DFT results

PBEsol gives the (10-10) surface of Pd2AgSn2 (space group P-3m1) (3.9 Å film) a WF of 4.51 eV. HSE06 gives the (112̄0) scandium monoselenide surface (space group P6̄m2, #187) (5.4-Å-thick slab) a WF of 3.11 eV. mBEEF gives the (100) TaIr surface (space group Pmma, #51) (13.7-Å-thick slab) a WF of 4.47 eV. HISS predicts that the (110) Ir₃PtGa₄ surface (space group P4/mmm, #123) (4.1-Å-thick slab) has a WF of 5.03 eV. BLYP predicts that the (100) MgIrGe surface (space group P4/nmm, #129) (12.2-Å-thick slab) (remark: doubtful: the k-mesh, or the interpolation on it, may be too coarse) has a WF of 3.65 eV. TM predicts that the (101̄0) MgHfAs₂ surface (space group R3̄m, #166) (4.4-Å-thick slab) has a WF of 4.52 eV. PBEsol gives the (100) CaPdBN surface (space group P4/nmm, #129) (13.1-Å-thick slab) (remark: doubtful) a WF of 3.40 eV. HSE06 gives a (10-10) film of La₃In₂Ge (approximately 9 Å thick, indexed in the unit cell of the ordered structure) (remark: doubtful: this k-mesh is coarse for a metal) a WF of 2.97 eV.